DFT results

We ran r2SCAN+rVV10 on rescaled PBEsol geometries on a kink site along the close-packed B step edge, with a triangular microfacet, on the (111) face of cubic copper (Cu) [Fm$\bar{3}$m, #225] (from the unreconstructed (9 11 5) vicinal surface, kink spacing 6.3 Å, terrace width 7.3 Å) (remark: this method missed its lab check; not converged with the slab's thickness or the k-mesh) and found that its kink formation energy is 154 meV, its mean distance between thermal kinks (estimated at 25 °C for independent kinks) is 50 nm, its mean distance between thermal kinks (estimated at 200 °C for independent kinks) is 5.7 nm and its mean distance between thermal kinks (estimated at 400 °C for independent kinks) is 2.0 nm.
When a kink in the B step (close-packed, with a triangular microfacet) on the (111) surface of Rh [Fm-3m] (unreconstructed, from the vicinal (13 15 7) surface with kinks 9.3 Å apart and terraces 7.7 Å wide) is calculated with r2SCAN+rVV10 on rescaled PBEsol geometries (remark: this method missed its lab check; run without spin, though a magnetic state lies lower), the kink formation energy is 283 meV, the mean distance between thermal kinks (estimated at 25 °C for independent kinks) is 8100 nm, the mean distance between thermal kinks (estimated at 200 °C for independent kinks) is 140 nm and the mean distance between thermal kinks (estimated at 400 °C for independent kinks) is 18 nm.
When a kink in the step along [1-11] on the (110) surface of Mo [Im-3m] (unreconstructed, from the vicinal (13 11 -4) surface with kinks 9.0 Å apart and terraces 9.2 Å wide) is calculated with DFT (PBEsol) (remark: not checked against measurements; depends on the convention for the step's length, here its perpendicular projection), the kink formation energy (of one of its two sorts of kink) is 213 meV.